First-principles data

Formula & System & Functional & Remark & Atomic binding energy to the surface, referenced to the atom in vacuum (positive if bound) [eV] \\
\hline
a single Ru adatom on TiN(111), with a full layer of O in the places of the next N, and H on one O in three & unreacted with the surface & RPBE & the same calculation in r2SCAN+rVV10 missed its lab check; rests on an intact structure that is metastable against reacting with the surface; an idealized termination & 1.03 \\
single palladium adatom on a bare GaN(10-10) surface & unreacted with the surface & HSE06+D3(BJ)//r²SCAN+rVV10 & the same calculation in r2SCAN+rVV10 missed its lab check & 2.52 \\
single Mo adatom on monolayer MoS2 & unreacted with the surface & rev-vdW-DF2 & the same calculation in r2SCAN+rVV10 missed its lab check & 1.70 \\
Mo adatom on Ru(0001) & unreacted with the surface & RPBE & the same calculation in r2SCAN+rVV10 missed its lab check & 4.79 \\
isolated In adatom on H-terminated Si(100)-(2×1) (one H per dimer atom) & unreacted with the surface & PBEsol & the same calculation in r2SCAN+rVV10 missed its lab check & 1.45 \\
a single Rh adatom on bare TiC(100) & unreacted with the surface & r²SCAN+rVV10 & this method missed its lab check & 4.16 \\
Pt adatom on Mo(110) & unreacted with the surface & PBEsol & the same calculation in r2SCAN+rVV10 missed its lab check; the program warned about an electronic state & 6.90 \\
single Pt adatom on bare wurtzite ZnO(10-10) & unreacted with the surface & r²SCAN+rVV10 & this method missed its lab check & 3.09 \\
single Mo adatom on clean α-Al2O3(0001) & unreacted with the surface & rev-vdW-DF2 & the same calculation in r2SCAN+rVV10 missed its lab check & 1.58 \\
individual tantalum adatom on the surface of monolayer 1T-PtSe2 & including any reaction with the surface & r²SCAN+rVV10 & this method missed its lab check; an atom lies within the surface; it reacts with the surface, and a lower structure may well be missing & 7.44 \\
a single Ti adatom on bare cubic TaN(100), distorted & unreacted with the surface & r²SCAN+rVV10 & this method missed its lab check; the slab's magnetism may be an artefact; a soft, vacancy-free slab, unlike the real crystal & 3.45 \\
single Zn adatom on monolayer WSe2 & unreacted with the surface & PBEsol & the same calculation in r2SCAN+rVV10 missed its lab check & 0.14 \\